Compound & Symmetry & Case & Method & Remark & Result \\
\hline
bilayer of GaSe-type GaInS2 (S-Ga-In-S from the bottom) in AbbA CaaC stacking & - & sites lettered from the bottom, anions in capitals & HSE06 on r²SCAN+rVV10 geometries & not checked against measurements & computed band gap 2.32 eV \\
decomposition of surface-bound Ir(CH2CHCH2)3 to surface-bound Ir(CH2CHCH2)2(CH2CCH2) and H on Ir(111) with 5.0 coadsorbed CH3C per nm² & - & 1.61 nm² cell & optB88-vdW//rev-vdW-DF2 & the same calculation in rev-vdW-DF2 missed its lab check on clean surfaces' barriers; the barrier may be too low, as DFT didn't follow the whole path; it binds differently on the clean surface; the clean surface's cell may differ in width & ΔE_TS relative to the clean surface (gas-phase reference for both) 0.68 eV \\
(benzene)(1,3-cyclohexadiene)ruthenium adsorbed on W(110), with half a layer of O in threefold hollows (2×1) & - & coverage 0.88 per nm², intact & r²SCAN+rVV10 & partly dissociated, with a bond stretched by over 18%; at best metastable, as a reacted form is lower in r2SCAN+rVV10 & q_ads (Bader, net) -0.05 e; work function change upon adsorption -1.19 eV \\
indium zinc oxide (amorphous, 5 In per 1 Zn) & - & O atom (bonded to 4 In; 2.91 Å from the defect) at an O vacancy holding two H (charge 0; as two H on metals; the missing O was bonded to 3 In; nearest metals In at 1.8 Å, In at 2.3 Å, In at 2.4 Å, In at 3.1 Å and In at 3.3 Å) & r2SCAN & not checked against measurements; a learned potential made the glass; with the core hole its sign may differ & initial-state contribution to the O 1s binding energy shift from the average over O atoms in the defect-free film 0.10 eV; ΔE_B(O 1s, initial state) with respect to the same site in the defect-free cell -0.07 eV \\
cubic Y2O3 & Ia-3 & Fe_Y, on the 8a site with 6 O neighbours at a mean 2.28 Å & DD-RSH-CAM & this method missed its lab check on levels & PL band width W(300 K) for hole capture by the -1 state 0.76 eV \\
bare Cu(111) & - & band of the symmetric Mo-Cl stretch of Cl bonded to Cu and Mo (one mode per cell) at the reacting site after the step MoOCl4 → MoOCl3* + Cl*, 0.9 nm² cell & rev-vdW-DF2 & the product may have lower forms & average interatomic distance in the bonds that stretch 2.422 Å \\
indium zinc oxide (amorphous, 1 In per 3 Zn) & - & O atom (bonded to 4 Zn; 3.70 Å from the defect) at interstitial H (charge +1; as a hydroxyl; nearest metals Zn at 2.2 Å, Zn at 2.3 Å, Zn at 2.5 Å, Zn at 2.7 Å and Zn at 2.7 Å) & HSE06 on r²SCAN geometries & such values missed their lab check; a learned potential made the glass & ¹⁷O quadrupole coupling C_Q (eQV_zz/h) -2.16 MHz \\
monoclinic HfO2 & P21/c & Si on Hf's site next to a vacancy of Hf, charge -3, C1 symmetry, local vibrational mode: the highest of 3, mainly a stretch of O-Si & RPBE at r²SCAN's lattice & its lab check passed, but had no case like this & harmonic vibrational wavenumber 1074 1/cm \\
amorphous Si3N4 slab terminated by NH2 (4.3 nm⁻²) and NH (4.3 nm⁻²) & - & C atom (in C4H8O; bonded to 2 H and 2 C; one of 2 alike) of reacted butanal (inserted into a surface Si-N bond), coverage 0.86 per nm² & PBEsol ΔSCF on r²SCAN+rVV10 geometries & not checked against measurements; one small patch, and a learned potential made the glass; the surface is metastable, as it has a lower form; other products may be lower & core-level C 1s binding-energy shift (relative to C bonded to 2 H and 2 C in gaseous butanal, a mean over 2 such atoms) -1.93 eV \\
an extra C atom in amorphous Ti47N33O20 & - & in one cell, at the most stable site, with nearby atoms Ti 2.07, Ti 2.21, Ti 2.26, Ti 2.27, Ti 2.31, Ti 2.62 Å away, without zero-point energy & RPBE on rescaled r²SCAN geometries & not checked against measurements; a site's energy may be too low, if the glass itself settled; a most stable site has a host atom moved to another place, and a lower one may have been missed; a learned potential made the glass & per-atom solution energy at the ground-state site, relative to diamond -0.84 eV \\
unmodified (001) face of monoclinic-phase WO3 & - & etch step CH2F2(g) → CH2F (on 1 O) + F (on 1 W) (CH2F2 breaking its C-F bond), 1.08 nm² cell & r²SCAN+rVV10 & - & interatomic F-C distance in the activated complex (bond cleaved by the reaction) 2.10 Å; lower limit of the imaginary vibrational frequency at the transition state 353 1/cm \\
interstitial Fe in a-SiCN:H with 39 at.% H & - & charge +3, Fermi level at mid-gap, mean over cells' lowest sites & r²SCAN+rVV10 on r²SCAN geometries & not checked against measurements; the glass is a bond-switching model; charge or spin leaves the guest in some cells; an electronic state is unsure; the glass settled further in some cells & heat of solution relative to bulk Fe 7.15 eV; solution energy relative to a free Fe atom 2.26 eV \\
amorphous In-Ga-Zn oxide (In:Ga:Zn = 3:1:1) & - & O atom (bonded to 2 In and 1 Ga at 1.89 to 2.18 Å), defect-free, quenched sample 5 & r²SCAN with semicore states & such values missed their lab check; a learned potential made the glass & ¹⁷O quadrupole coupling C_Q (eQV_zz/h) 3.56 MHz \\
gaseous AlMe(vinyl) & - & name: methyl(vinyl)aluminium & binary-encounter-Bethe (BEB) theory on G0W0 levels//ωB97X-D3(BJ) & not checked against measurements & total electron ionization cross section at 8 eV 0.118 Å²; total electron ionization cross section at 10 eV 0.524 Å²; total electron ionization cross section at 12 eV 1.33 Å²; total electron ionization cross section at 15 eV 2.92 Å²; total electron ionization cross section at 20 eV 5.82 Å²; total electron ionization cross section at 30 eV 9.57 Å² \\
zinc-doped Hf0.5Zr0.5O2 in the polar Pca2_1 phase, Zn on 3.12% of cation sites with compensating V_O on 1.56% of O sites & - & clamped to the polar phase's (001) plane at -2% biaxial strain, in its own lowest orientation, one quasi-random Zr16Hf15ZnO63 cell & r²SCAN+rVV10 & - & average AIM (Bader) charge of Zn 1.36 e; average AIM (Bader) charge of Hf 2.73 e; average AIM (Bader) charge of Zr 2.69 e; average AIM (Bader) charge of O -1.35 e \\
Ta & Im-3m & (O_i–V_Ta) defect complex & RPBE + defect scattering theory & - & specific residual resistivity (dilute limit) 8.02 μΩ cm per at.% \\